Simulation summary

| Formula | Space group | Case | Functional | Remark | Result |
|---|---|---|---|---|---|
| 4H-SiC | P63mc | interstitial H next to interstitial N, 4H polytype, charge 0, Cs symmetry, local vibrational mode: the 4th highest of 8, a bend or wag of H across its bond to C | r2SCAN | - | share of the mode's kinetic energy (on the defect's H) 0.77; share of the mode's kinetic energy (on a C 1.09 Å from the defect's H) 0.19; angle of the motion from the c axis (for the defect's H) 90 degrees |
| diamond cubic silicon | Fd-3m | hydrogen interstitial paired with a substitutional platinum atom, charge +1, Cs symmetry, local vibrational mode: the 2nd highest of 2, mainly a stretch of Si-H | r2SCAN | the structure may be metastable in r2SCAN; may depend on the cell's size and k-points | share of the mode's kinetic energy (on the defect's H) 0.95; share of the mode's kinetic energy (on a Si 1.77 Å from the defect's H) 0.04; angle of the motion from a ⟨111⟩ direction (for the defect's H) 26 degrees |
| alpha-quartz silica | P3_221 | carbon-for-silicon substitution paired with an aluminum-for-silicon substitution, charge 0, C1 symmetry, local vibrational mode: the 2nd highest of 2 | r2SCAN | - | share of the mode's kinetic energy (on the defect's C) 0.66; share of the mode's kinetic energy (on an O 1.31 Å from the defect's C) 0.13; share of the mode's kinetic energy (on an O 1.30 Å from the defect's C) 0.13; angle of the motion from the c axis (for the defect's C) 53 degrees |
| baddeleyite-type hafnium oxide | - | indium-for-hafnium substitution paired with a carbon-for-oxygen substitution, charge +3, at a 3-fold site of O, C1 symmetry, local vibrational mode: the highest of 3 | r2SCAN | the structure may be metastable in r2SCAN | share of the mode's kinetic energy (on the defect's C) 0.72; share of the mode's kinetic energy (on an O 1.40 Å from the defect's C) 0.17; share of the mode's kinetic energy (on an O 1.42 Å from the defect's C) 0.06; share of the mode's kinetic energy (on an O 1.45 Å from the defect's C) 0.03 |
| hexagonal gallium nitride | - | hydrogen interstitial paired with a fluorine-for-nitrogen substitution, charge +1, C1 symmetry, local vibrational mode: the 2nd highest of 4 | r2SCAN | - | share of the mode's kinetic energy (on the defect's H) 0.93; share of the mode's kinetic energy (on the defect's F) 0.05; angle of the motion from the c axis (for the defect's H) 57 degrees |